[DFT-HSE06] GeSi3 (P-4m2, no. 115), Sr substitutional on Ge, an ordered alloy: nearest-neighbour Sr–Si distance, charge state -2 = 3.01 Å, Sr dopant offset from the lattice site at q = -2 = 1.09 Å
[DFT-r2SCAN] 4H-carborundum, Sr substitutional on C, on the 2a site with 4 Si neighbours at a mean 1.89 Å: nearest-neighbour Sr–Si distance, charge state +5 = 2.63 Å, Sr dopant offset from the lattice site at q = +5 = 0.38 Å, nearest-neighbour Sr–Si distance, charge state +4 = 2.56 Å, Sr dopant offset from the lattice site at q = +4 = 0.90 Å, nearest-neighbour Sr–Si distance, charge state +3 = 2.54 Å, Sr dopant offset from the lattice site at q = +3 = 0.92 Å